First-principles data

Crystal & Space group & Theory & Result \\
\hline
Ta2MoMn & Fm-3m & PBEsol & bulk modulus 248 GPa \\
PbGe$_{13}$Si$_2$ & P3m1 & r2SCAN & atomic volume 23.4 A^3/atom \\